DFT results

Formula  Symmetry  System  Functional  Remark  Result
lithium titanium oxide (Li2TiO3)  C2/c, monoclinic  neutral V_O defect (site 1 of 2), 36-atom cell  DFT (r2SCAN)  doubtful: the moment doesn't fit the electron count, so bands are partly filled on this k-mesh  net magnetic moment of the simulation cell (spin only) 1.253 μ_B; largest on-site spin moment 0.327 μ_B
LaIrGeN  P4/nmm, tetragonal  (100) slab, 10.1 Å film  DFT (PBEsol)  -  E_vac − EF 3.42 eV
Ti-Ru-Ir-Al compound TiRuIrAl  F-43m, cubic  (110) slab, 12.8 Å film  DFT (r2SCAN)  -  E_vac − EF 4.56 eV
HfSn4SSe9  Cm, monoclinic  -  PET-MAD-S 1.6+D3(BJ) (machine-learned potential)  without LO-TO splitting  highest Γ-point phonon frequency 297 cm^-1
AgAl3As2Te2  P-4m2, tetragonal  Se_Te defect, 1 in 8  vdW-DF2  doubtful: it includes the strain energy of another functional's geometry  substitution energy E_sub -0.62 eV
Mg-Ti-Zn compound MgTiZn2  P4/mmm, tetragonal  Hg_Zn defect, 1 in 16  hybrid DFT (HSE06)  -  mean density of states in a window of roughly ±0.4 eV centred on EF 0.419 states/eV per atom
Ag-Sn compound Ag5Sn  Cmmm, orthorhombic  (100) slab, 8.4 Å film  WC  -  surface energy 1.08 J/m^2
chalcopyrite CuInS2  -  Zr_In defect, 1 in 8  DFT-LDA  doubtful  net magnetic moment of the simulation cell (spin only) 0.000 μ_B; largest on-site spin moment 0.000 μ_B
Mg3Zn5S5Te3  P3m1, trigonal  Ga_Zn defect (site 5 of 5), 1 in 15  hybrid DFT (HSE06)  doubtful: the cell isn't fully relaxed  calculated largest energy gap near the Fermi level 0.930 eV; calculated ε(lowest unoccupied) − ε(highest occupied) 0.181 eV; net magnetic moment of the simulation cell (spin only) 1 μ_B; largest on-site spin moment 0.224 μ_B
lanthanum tin selenide (LaSnSe)  P4/nmm, tetragonal  -  HSE12  -  mean density of states in a window of roughly ±0.2 eV centred on EF 0.340 states/eV per atom
ordered Cd0.875Zn0.125Te  P3m1, trigonal  neutral V_Te defect (site 3 of 8), 48-atom cell  PBE0  -  calculated largest energy gap near the Fermi level 2.027 eV; calculated ε(lowest unoccupied) − ε(highest occupied) 2.027 eV
Zn-Al compound ZnAl  P4/mmm, tetragonal  (110) slab, 6.0 Å film  hybrid DFT (HSE06)  -  mean density of states in a window of roughly ±0.2 eV centred on EF 0.361 states/eV per atom
Mg2RhAl4Ge2  C2/m  -  MS-PBEl  -  mean density of states in a window of roughly ±0.4 eV centred on EF 0.241 states/eV per atom
RbTlCdSe2  C2/m  (010) surface, 4.4 Å film  HISS  -  CBM depth below vacuum 1.57 eV
tungsten oxide (WO3)  P-42_1m, tetragonal  neutral Li_i defect, 32-atom cell, W-rich  DFT (r2SCAN)  -  E_f -2.40 eV
strontium aluminum niobium oxide (Sr2AlNbO6)  Fm-3m, cubic  Ga_Nb defect, 1 in 4  PBEsol+SOC  doubtful: the moment doesn't fit the electron count, so bands are partly filled on this k-mesh  net magnetic moment of the simulation cell (spin only) 1.332 μ_B; largest on-site spin moment 0.100 μ_B; maximum absolute local orbital moment 0.004 μ_B